{"formula": "BaPbI", "sg": "R-3m", "case": "uniaxial strain ∥ [11-20]: +3%, transverse dimensions constant", "xc": "rev-vdW-DF2", "energy relative to the unstrained cell [meV/atom]": 3.912, "uniaxial stress, positive in tension [GPa]": 0.892}
{"formula": "TiW₂Ga", "sg": "P4/mmm", "xc": "DFT (r2SCAN)", "density of states within about 0.2 eV of the Fermi level [states/eV per atom]": 0.472, "mean Fermi velocity [10⁵ m/s]": 5.237, "Drude plasma energy (mean over directions) [eV]": 5.165, "Drude plasma energy (in the basal plane) [eV]": 5.540, "Drude plasma energy (along c) [eV]": 4.319, "resistivity times mean free path, ρλ (mean over directions) [10⁻¹⁶ Ω m²]": 11.36}